{"compound": "Pu2ScLi3Te6", "space_group": "C2/m", "method": "r2SCAN+rVV10", "Sc 3d orbital occupancy per atom": 1.6, "mean energy of the filled scandium 3d states measured from the valence band edge [eV]": -2.25, "Pu 6d orbital occupancy per atom": 2.2, "Pu 5f orbital occupancy per atom": 5.4, "mean energy of the filled plutonium 5f states measured from the valence band edge [eV]": -0.85, "Te 5s orbital occupancy per atom": 1.7}
{"compound": "AgCeSb2", "space_group": "P4/nmm", "method": "r2SCAN+rVV10", "plasma energy ħω_p [eV]": 2.92, "√⟨v_F²⟩ [×10⁵ m/s]": 3.32, "ρ_0λ product [×10⁻¹⁶ Ω m²]": 28.9, "plasma frequency along the direction where it is lowest [eV]": 0.87, "maximum plasma energy ħω_p [eV]": 3.52, "product of bulk resistivity and mean free path (ρ_0λ) along the optimal axis [×10⁻¹⁶ Ω m²]": 20.7}
{"compound": "C16H38Br2N2O2", "space_group": "P-1", "method": "r2SCAN+rVV10", "energy separation ΔE to the next valence band [eV]": 0.01}
{"compound": "Zn5Ni2Ca", "space_group": "Immm", "method": "r2SCAN", "DOS(E_F) [per eV per atom]": 0.45}
{"compound": "C13H22B2N2Zn", "space_group": "P-1", "method": "r2SCAN+rVV10 shifted to the HSE06 gap", "RI (long-wavelength limit)": 1.74, "electronic dielectric constant": 3.01, "optical constant n at 589 nm": 1.77, "static electronic birefringence": 0.156, "Δn(589 nm)": 0.171, "constringence": 29}
{"compound": "Bi2Na4O5", "space_group": "P-1", "method": "r2SCAN", "calculated E_g^dir (with SOC) [eV]": 2.54}
{"compound": "Pu2BaCl8", "space_group": "P-1", "method": "r2SCAN+rVV10", "hole eff. mass (4° from a) [m0]": 28, "effective hole mass along a direction tilted 9° from the c axis [m0]": 42}
{"compound": "La2Pt3AuAs4", "space_group": "P-4m2", "method": "r2SCAN", "E_f [eV/atom]": -1.0}